Computed values

Calculations on V2Hf2O7 (C2/m, no. 12) with r²SCAN (remark: doubtful) yield a harmonic average of the effective mass of holes over crystal directions of 3.958 m_e.
Calculations on CrP2 (P63/mmc) with MS2 yield a harmonic average of the effective mass of holes over crystal directions of 0.689 m_e.
Calculations on Sr2BiSbO2S3 (P-1, no. 2) (P-1 order with 80% unlike pairs) with r²SCAN yield a harmonic average of the effective mass of holes over crystal directions of 0.531 m_e and a ΔE vs. Cm order of -0.076 meV atom⁻¹.
With rVV10, we obtain for AsOF (Cc) a harmonic average of the effective mass of holes over crystal directions of 1.509 m_e.
With r2SCAN+rVV10, we obtain for Zr2TiS6 (P-31c) a harmonic average of the effective mass of holes over crystal directions of 0.698 m_e and a configurational energy relative to the ordered P-31m structure containing 67% unlike pairs of -0.317 meV atom⁻¹.
With r2SCAN+D3(BJ), we obtain for Ba2BiSb3O8 (Cm) (remark: doubtful) a harmonic average of the effective mass of holes over crystal directions of 1.722 m_e.
With r²SCAN, we obtain for LuIn3C3 (P63/mmc, no. 194) a harmonic average of the effective mass of holes over crystal directions of 0.160 m_e, a Hill shear modulus of 81.79 GPa, a Hill Young's modulus EH of 201.1 GPa, a c11 of 267.5 GPa and a c12 of 96.83 GPa.
With SCAN, we obtain for W2MoSe4Te2 (P3m1, no. 156) (+1.5% biaxial strain in the (0001) plane) a harmonic average of the effective mass of holes over crystal directions of 0.895 m_e.
Calculations on SbSe2 (C2/m, no. 12) (+2% biaxial strain in the (001) plane) with r2SCAN+D3(BJ) yield a harmonic average of the effective mass of holes over crystal directions of 0.226 m_e, a strain energy of 6.067 meV atom⁻¹ and an avg. in-plane stress (+ = tension) of 1.757 GPa.
Calculations on KBrI6 (C2/m) with GGA-PBEsol yield a harmonic average of the effective mass of holes over crystal directions of 1.587 m_e.
With rev-vdW-DF2, we obtain for Ga7AlTe3Se5 (P3m1) (+0.75% biaxial strain in the (0001) plane) (remark: doubtful: the gap is so narrow that the bands may be inverted) a harmonic average of the effective mass of holes over crystal directions of 0.092 m_e.
With DFT-LDA, we obtain for KBaP (F-43m, no. 216) (-2.4% biaxial strain in the (110) plane) (remark: doubtful) a harmonic average of the effective mass of holes over crystal directions of 1.074 m_e.
With r²SCAN, we obtain for Pb4SnSTe4 (R-3m, no. 166) a harmonic average of the effective mass of holes over crystal directions of 0.140 m_e.
Calculations on MgZrSi2O7 (C2, no. 5) with vdW-DF yield a harmonic average of the effective mass of holes over crystal directions of 2.774 m_e.
Calculations on cubic double perovskite Sr2WCdO6 (Fm-3m, no. 225) with r2SCAN+D3(BJ) (remark: doubtful) yield a harmonic average of the effective mass of holes over crystal directions of 0.618 m_e.
Calculations on C8H4P2 (P21/c, no. 14) with rVV10 (remark: doubtful: it relaxed to a cell whose proportions differ from the given one's by over 8%) yield a harmonic average of the effective mass of holes over crystal directions of 1.373 m_e.
With r2SCAN+D3(BJ), we obtain for C5H8NO3PTe (P21/c) (remark: doubtful) a harmonic average of the effective mass of holes over crystal directions of 5.051 m_e.
With DFT-LDA, we obtain for TiCoBi (F-43m) a harmonic average of the effective mass of holes over crystal directions of 0.673 m_e, a Hill shear modulus of 64.31 GPa, a Hill Young's modulus EH of 168.9 GPa, a c11 of 267.9 GPa and a c12 of 91.77 GPa.
With r2SCAN+D3(BJ), we obtain for CTe2 (Pbcn) (at 1.5 GPa) a harmonic average of the effective mass of holes over crystal directions of 0.233 m_e.
Calculations on C10H14O4Pt (P-1, no. 2) (at 1.5 GPa) with rVV10 (remark: doubtful) yield a harmonic average of the effective mass of holes over crystal directions of 1.847 m_e.
Calculations on C16H6S6 (C2/c, no. 15) with r2SCAN+D3(BJ)-ATM yield a harmonic average of the effective mass of holes over crystal directions of 1.335 m_e.
Calculations on InAl5P2As4 (P3m1, no. 156) with GGA-PBEsol yield a harmonic average of the effective mass of holes over crystal directions of 0.263 m_e.
With GGA-PBEsol, we obtain for LiAs3O8 (C2/m, no. 12) (+1.5% biaxial strain in the (001) plane) (remark: doubtful) a harmonic average of the effective mass of holes over crystal directions of 2.842 m_e.
Calculations on BaTiSn2O6 (P4mm, no. 99) with HSE (remark: doubtful) yield a harmonic average of the effective mass of holes over crystal directions of 0.802 m_e.
With GGA-PBEsol, we obtain for Cu2HgZrS2Te2 (C2, no. 5) (remark: doubtful: the gap is so narrow that the bands may be inverted) a harmonic average of the effective mass of holes over crystal directions of 0.519 m_e.
With r²SCAN, we obtain for Sr5BiPO2 (Cm) a harmonic average of the effective mass of holes over crystal directions of 1.010 m_e and a median optical excitation energy of 3.989 eV.
Calculations on PbHgZn2Te4 (P3m1) with r2SCAN+D3(BJ) yield a harmonic average of the effective mass of holes over crystal directions of 0.520 m_e.
With r²SCAN, we obtain for CdAlSbSe (R3m) a harmonic average of the effective mass of holes over crystal directions of 0.209 m_e, a Hill shear modulus of 23.89 GPa, a Hill Young's modulus EH of 62.31 GPa, a c11 of 89.01 GPa and a c12 of 35.26 GPa.
With HSE, we obtain for Sr2Y2O5 (P4/mmm) (remark: doubtful) a harmonic average of the effective mass of holes over crystal directions of 1.247 m_e.
Calculations on C6H14N4O6 (P21/c, no. 14) (+3% biaxial strain in the (100) plane) with r2SCAN+D3(BJ) (remark: doubtful) yield a harmonic average of the effective mass of holes over crystal directions of 5.848 m_e.
Calculations on Pb3Cd2S5 (I4/mmm) (+0.75% biaxial strain in the (100) plane) with DFT-LDA yield a harmonic average of the effective mass of holes over crystal directions of 0.238 m_e.
With GGA-PBEsol, we obtain for trirutile-type Li2TiF6 a harmonic average of the effective mass of holes over crystal directions of 3.585 m_e.